Computed values

Task: estimate the ωB97M-V/SMD//B3LYP-D4 result for the second transition state in the aqueous cleavage of the Si-O bond of Si(OH)2-O in the ring Si(OH)2O(Si(OH)2O)2 (a cluster model of strained SiO2) by HF (3 further explicit waters, etchant at 1 mol/L, associative path; at this point: Si-O breaks and H transfer).
Answer: Si-O Wiberg bond order (bond to the leaving group) 0.41, intrinsic atomic orbital charge on the central Si 1.92 e and intrinsic atomic orbital charge on the leaving O -0.94 e

Task: estimate the r2SCAN+rVV10 result for a bilayer of WSSe (S-W-Se from the bottom) in AbA CaC stacking (sites lettered from the bottom, anions in capitals).
Answer: interlayer spacing between the facing atomic planes 3.232 Å, interlayer shear mode of rigid layers 14.1 cm-1 and interlayer breathing mode of rigid layers 26.4 cm-1

Q: What does r2SCAN+rVV10 give for ZrCp(NMe2)3 adsorbed on amorphous Al2O3 with 7.2 OH per nm² (coverage 0.45 per nm², intact) (remark: one small patch, and a learned potential made the glass; the surface is metastable, as it has a lower form; at best metastable, as a reacted form is lower in r2SCAN+rVV10; a bond of the surface opens)?
A: The shortest bond from adsorbate N to surface Al is 1.98 Å, the shortest hydrogen bond (O-H···N, from the surface's H to the acceptor) is 1.90 Å, the largest change in Zr-N bond length on adsorption is 0.297 Å, the largest change in Zr-C bond length on adsorption is -0.063 Å and the largest change in C-N bond length on adsorption is 0.036 Å.

Task: estimate the hybrid DFT (HSE06) result for the V<sub>Si</sub>–V<sub>Si</sub> center in diamond cubic Si (charge -1, spin 1/2, about Cs symmetry, nucleus: Si with 3 Si at 2.34 to 2.35 Å, with the most spin) (remark: the ground state is unsure; may not be the lowest state of this charge; may be spin-contaminated; not the lowest state that a search found).
Answer: net spin on the atom (in its Voronoi cell) 0.437 electrons, net s spin on the atom (in its PAW sphere) 0.041 electrons and net p spin on the atom (in its PAW sphere) 0.139 electrons

Task: estimate the DFT (r2SCAN) result for an O atom (bonded to 2 In and 2 Ga at 1.85 to 2.29 Å) in amorphous oxide with a metal composition of In:Ga:Zn = 4:2:3 (defect-free, quenched sample 4) (remark: such values missed their lab check; a learned potential made the glass).
Answer: quadrupole coupling C_Q of ¹⁷O 2.94 MHz and field-gradient asymmetry η 0.54

Task: estimate the CCSD(T)//ωB97X-D3(BJ) result for the gas-phase dissociative electron attachment e⁻ + GaMeBr → GaMe + Br⁻ (remark: not checked against measurements).
Answer: thermochemical threshold energy at 0 K -0.98 eV

Q: What does r2SCAN+rVV10 give for Nb on Au(110) in pseudomorphic registry (remark: this method missed its lab check on wetting)?
A: The energy per atom to add monolayer 1 from the unstrained bulk metal (negative if it wets) is 1.03 eV, the energy per atom to add monolayer 2 from the unstrained bulk metal is 0.05 eV, the energy per atom to add monolayer 3 from the unstrained bulk metal is -0.03 eV, the change in surface energy from the first monolayer, against the bulk metal is 1.39 J/m², the binding energy per atom of the first monolayer against free atoms (positive if bound) is 5.73 eV and the energy per atom to bury the first monolayer under the substrate's top layer is -1.11 eV.

Task: estimate the DFT (r2SCAN) result for an O atom (bonded to 1 In, 1 Ga and 1 Zn; 3.10 Å from the defect) at an O vacancy (charge 0; the missing O was bonded to 1 In and 2 Ga; nearest metals Ga at 1.9 Å, In at 2.2 Å, Ga at 3.0 Å, In at 3.0 Å and Zn at 3.5 Å) in InGaZnO<sub>4</sub> with an amorphous structure (remark: such values missed their lab check; a learned potential made the glass; includes a lasting rearrangement of the glass).
Answer: quadrupole coupling C_Q of ¹⁷O 5.24 MHz and field-gradient asymmetry η 0.26